Computed values

HSE06 hybrid DFT predicts that Pb₂HgSnS₄ in Pmm2 has a mean density of states in a window of roughly ±0.2 eV centred on EF of 0.055 states/eV per atom.
DFT (PBEsol) gives LaCoNiP₂ in I-4m2 (+1% biaxial strain parallel to (001)) a computed electronic band gap of 0.00 eV.
Stillinger-Weber (force field) predicts that Hg2Zn4S3Se3 in P3m1 (remark: without LO-TO splitting) has a highest phonon wavenumber at q = 0 (without LO–TO splitting) of 448 cm-1.
DFT (PBEsol) gives TiRh₅ in Cmmm an enthalpy of formation of -0.41 eV/atom.
HSE06 hybrid DFT predicts that KZnAs in P4/nmm has an a of 4.333 Å, a density ρ of 4.032 g/cm³ and a mean nearest-neighbour distance of 2.846 Å.
r2SCAN meta-GGA gives Ga₃BP₄ in P-4m2 a V/N of 17.9 A^3/atom.
r2SCAN meta-GGA predicts that AlB₃P₃As in Pm has an enthalpy of formation of -0.22 eV/atom.
MACE-MPA-0 (machine-learned potential) gives Ti₂TaVC₄ in R-3m a shear modulus (VRH average) of 210.5 GPa, a polycrystalline Young's modulus (Hill) of 515.1 GPa, a second-order elastic constant C11 of 582.0 GPa, a second-order elastic constant C12 of 161.6 GPa, a second-order elastic constant C13 of 188.8 GPa and a second-order elastic constant C33 of 549.4 GPa.
r2SCAN meta-GGA predicts that CuInSb in P4/nmm (on the lattice of AuInSb) has a mean nearest-neighbour distance of 2.893 Å and an avg. NN distance at the Cu site (8 neighbors) of 2.901 Å.
DFT (PBEsol) predicts that Ti₃Co₂Cu in P4/mmm has a bulk modulus K of 171 GPa.
HSE06 hybrid DFT gives Cu₂AlGaSe₄ in I-4 a V/N of 22.0 A^3/atom.
HSE06 hybrid DFT gives CaSn₂Se₃ in Immm (sheared by +1.5% between the [001] and [010] axes) (remark: doubtful: the cell may not be fully relaxed; without LO-TO splitting) a highest phonon wavenumber at q = 0 (without LO–TO splitting) of 184 cm-1.